DFT results

r2SCAN+SOC predicts that B replacing C (BC) (next to 3 Mo and 3 Zr) in rhombohedral Zr2TiMoC4 (R3m) (site fraction 1/16) has a substitution energy E_sub of 0.15 eV.

AM05 predicts that I replacing Se (ISe) (site 2 of 4) in monoclinic KAsSe2 (Cc) (site fraction 1/16) (remark: doubtful: it includes the strain energy of another functional's geometry) has a substitution energy E_sub of 0.43 eV.

GGA-PBEsol gives Au substituting for Zn in Hg3ZnS2Se2 (Cmm2) (1 in 4) a substitution energy E_sub of 2.01 eV.

PET-OMat-S (machine-learned potential) gives Bi replacing Sn (BiSn) in chalcopyrite CdSnAs2 (site fraction 1/8) a substitution energy E_sub of 0.99 eV.